First-principles data

| formula | system | method | remark | result |
|---|---|---|---|---|
| methylated amorphous SiO2 with 2.8 × 10¹⁴ Si-CH3/cm² and 1.4 × 10¹⁴ OH/cm² (SiOCH model) | reaction O-H* + Ru(PhEt)(Et-chd) → O-Ru(PhEt)(Et-chd·H)* (Ru(PhEt)(Et-chd) = (1-ethyl-1,4-cyclohexadiene)(ethylbenzene)ruthenium), lateral cell area 1.45 nm², under 10 Pa of gas | transition-state theory on r2SCAN+rVV10 | this method missed its lab check on sticking probabilities; a lower path may exist; one patch of a glass that a learned potential made; the product can fall back, so it assumes a further step that takes 1 s; the slab may have a lower form; with estimated vibrations | log10 of the net turnover frequency in s⁻¹ at 150 °C, neglecting competing reactions -10.3; log10 of the net turnover frequency in s⁻¹ at 250 °C, neglecting competing reactions -11.4; log10 of the net turnover frequency in s⁻¹ at 350 °C, neglecting competing reactions -12.1; log10 of the net turnover frequency in s⁻¹ at 450 °C, neglecting competing reactions -12.7 |
| the gas-phase dissociation MnH(CO)5 → Mn(CO)5 + H | - | PBE0-D3(BJ)//ωB97X-D3(BJ) | not checked against measurements | 0 K bond dissociation energy 2.67 eV |